{"compound": "amorphous InGaZnO4 with a low mass density of 5.24 g cm⁻³", "system": "O atom (bonded to 1 Ga and 3 Zn; to 1 Ga and 2 Zn without the defect; 2.58 Å from the defect) at an O vacancy holding two H (charge 0; as two H on metals; the missing O was bonded to 2 In and 2 Zn; nearest metals In at 1.9 Å, In at 2.2 Å, Zn at 2.3 Å, Zn at 2.3 Å and Ga at 3.4 Å)", "method": "r2SCAN", "remark": "such values missed their lab check; a learned potential made the glass", "oxygen-17 quadrupolar coupling C_Q [MHz]": 3.74, "quadrupolar asymmetry parameter η_Q": 0.50}
{"compound": "gaseous Sn(allyl)Cl3", "system": "name: (allyl)trichlorotin", "method": "ωB97M-V//ωB97X-D3(BJ)", "remark": "not checked against measurements", "vertical ionization energy [eV]": 9.68, "adiabatic ionisation potential (AIP) for forming the rearranged cation [eV]": 9.03, "vertical first electron affinity [eV]": 0.39, "adiabatic EA with the anion optimized to a complex of weakly interacting fragments [eV]": 2.03}
{"compound": "electron-impact production of I⁺ from gaseous CI with neutral C and 2 free electrons in the final state", "method": "r2SCAN-D4//ωB97X-D3(BJ)", "remark": "not checked against measurements", "minimum energy thermochemically required for the reaction at 0 K [eV]": 13.27}
{"compound": "abstraction ZnCl2(g) + H(g) → ZnCl(g) + HCl(g)", "method": "PBE0-D3(BJ)//ωB97X-D3(BJ)", "remark": "the same calculation in ωB97M-V missed its lab check on activation energies", "activation enthalpy ΔH‡ at 298 K for the doublet pathway from isolated reactants [kJ/mol]": 16.1}
{"compound": "ZB GaAs", "system": "Na replacing Ga (Na_Ga), q = -2, defect density 1×10²⁰ cm⁻³, without phonon-carrier scattering", "method": "HSE06 (partly with r2SCAN force constants) + T-matrix and Boltzmann transport", "remark": "the same calculation in r2SCAN missed its lab check on dopants that give free carriers", "lattice thermal conductivity at 300 K with defect scattering from the mass difference only [W/m-K]": 39.8}
{"compound": "gas-phase ion-pair formation e⁻ + La(iPr-fmd) → La⁺ + iPr-fmd⁻ + e⁻", "system": "iPr-fmd: N,N'-diisopropylformamidinato", "method": "B2GP-PLYP-D3(BJ)//ωB97X-D3(BJ)", "remark": "not checked against measurements; a ground state's spin is unsure; an atom's spin-orbit lowering may be too small", "minimum energy thermochemically required for the reaction at 0 K [eV]": 8.26}
{"compound": "Si(100)-(2×1):H,NH2 (one of each per dimer, NH2 at the same end of every dimer in a row)", "system": "band of the symmetric N-H stretch of NH2 bonded to Si (the lower in wavenumber of 2 such; one mode per cell) at the reacting site after the step N-H* + MoO2Cl2 → N-MoO2Cl* + HCl, lateral cell size 1.2 nm²", "method": "r2SCAN+rVV10", "remark": "the product may have lower forms", "average interatomic distance in the bonds that stretch [Å]": 1.016, "bond-parallel Cartesian force constant k_∥ between the two bonded atoms [eV/Å²]": 40.7}
{"compound": "alpha-Ga2O3", "space_group": "R-3c", "system": "Sn replacing Ga (Sn_Ga), q = +1, defect density 1×10²⁰ cm⁻³, without phonon-carrier scattering", "method": "PBEsol (partly with r2SCAN force constants) + T-matrix and Boltzmann transport", "remark": "the same calculation in r2SCAN missed its lab check on dopants that give free carriers; the defect's scattering is probably a little low", "κ_lat perpendicular to c at 300 K [W/m-K]": 14.5, "lattice thermal conductivity along the c axis at 300 K [W/m-K]": 15.0}
{"compound": "bare Mo(110)", "system": "Cl atom (in ClMoO; bonded to Mo, and to Mo of the surface) of reacted MoOCl4 (split into ClMoO (on Mo) and 3 × Cl (on Mo)), coverage 0.89 per nm²", "method": "r2SCAN on r2SCAN+rVV10 geometries", "remark": "other products may be lower", "ground-state partial charge on Cl from Bader analysis [e]": -0.62, "net Bader charge of the core-ionized chlorine atom, core-hole charge included [e]": -0.07, "number of electrons gained by the adsorbate on core-hole formation from Bader analysis, which overestimates the charge transfer": 0.72}
{"compound": "bare Ir(111) slab", "system": "N atom (bonded to 3 H, and to Ir of the surface) of intact adsorbed NH3, surface coverage 0.98 nm⁻²", "method": "r2SCAN on r2SCAN+rVV10 geometries", "ground-state partial charge on N from Bader analysis [e]": -1.19, "net Bader charge of the core-ionized nitrogen atom, core-hole charge included [e]": -1.31, "number of electrons gained by the adsorbate on core-hole formation from Bader analysis, which overestimates the charge transfer": 0.47}
{"compound": "a C vacancy near the interface of SiO2 on the polar faces of 4H-SiC", "system": "1.3 Å into the 4H-SiC from interface 1, the Si face, (0001), of 4H-SiC against SiO2, at a site bonded to 4 Si", "method": "TASK", "remark": "one site in one model; shallow levels aren't counted; the defect moves or rebonds away from this site; includes a wider rearrangement of the stack", "trap charge state in equilibrium with E_F at E_v of 4H-SiC [e]": 2, "equilibrium charge state at E_F = E_C in 4H-SiC [e]": -2}
{"compound": "Zr at the Cu(111)/bilayer graphene coincidence interface", "system": "one solute atom per 0.66 nm², matched at 12:13 surface cells, rotated by 16.1°, graphene strained by -1.5% and -1.5%", "method": "RPBE+D4", "remark": "not checked against measurements; an idealized interface, with no sites tried inside the graphene", "impurity segregation energy from substitutional solution in bulk copper, energetically most favourable site (negative if bound) [eV]": -1.13}